Simulation summary

1. Al2SnSe in I-42d, +1% biaxial strain in the (110) plane: r²SCAN energy relative to the unstrained cell 1.845 meV/atom, mean in-plane stress, positive in tension 1.085 GPa
2. potassium thioantimonite in R3m: MS2 volume 31 Å³ per atom
3. NaRhSe2 in R3m: HSE calculated band gap 1.6 eV
4. Pb$_{2}$Sn$_{2}$S$_{3}$Te in Amm2: vdW-DF3-opt2 calculated smallest direct gap 0.563 eV